DFT results

Sr2MgIn3Ga4 in P-4m2 by DFT-r2SCAN -> mean Bader charge on strontium atoms 1.39 e, mean Bader charge on magnesium atoms 1.44 e, mean Bader charge on indium atoms -0.35 e, mean Bader charge on gallium atoms -0.79 e